Calculated properties

DFT (r2SCAN) gives tetragonal B$_5$CN$_4$ (space group I$\bar{4}$) a mass density of 3.34 g/cc, a cohesive energy of the solid of 6.64 eV per atom and a D(E$_F$) of 0.202 per eV per atom.

DFT (r2SCAN) predicts that trigonal Ge$_2$O$_6$Sn (space group P$\bar{3}$1m) has a mass density of 6.57 g/cc, an energy relative to the most stable decomposition products of 21 meV atom⁻¹ and a cohesive energy of the solid of 4.93 eV per atom.

r2SCAN+rVV10 predicts that rhombohedral AlS$_3$Si(0001) surface (space group R$\bar{3}$) has a surface energy σ of 0.1 J m-2.

r2SCAN+rVV10 gives orthorhombic O$_3$PdSr(101) surface (space group Pnma) (remark: may be polar) a surface energy σ of 1.5 J m-2.

r2SCAN+rVV10 gives Na3BiSe3 (space group P213) a mass density of 4.88 g/cc, an energy relative to the most stable decomposition products of 26 meV atom⁻¹ and a cohesive energy of the solid of 3.01 eV per atom.

hybrid DFT (HSE06) gives orthorhombic Hg$_2$SeTe$_2$Zn (space group Imm2) a theoretical smallest direct band-gap energy E$_g$,dir of 0.37 eV.

r2SCAN+U predicts that monoclinic Al$_7$Be$_4$CrO$_{16}$ (space group Pm) (remark: without LO-TO splitting) has a highest optical phonon frequency at Γ of 966 cm⁻¹.

DFT (r2SCAN) predicts that tetragonal Ag$_2$HgSiTe$_4$ (space group I$\bar{4}$) has a modulus of rigidity of 14 GPa and an E-modulus of 39 GPa.